{"formula": "hexagonal La2O3", "sg": "P-3m1", "case": "neutral Li at an interstitial site (Li_{i}), 30-atom supercell at +1% (0001) epitaxial strain", "xc": "PBE", "remark": "doubtful", "net spin magnetization integrated over the cell [μ_B]": 0.164, "maximum atom-resolved spin moment [μ_B]": 0.016}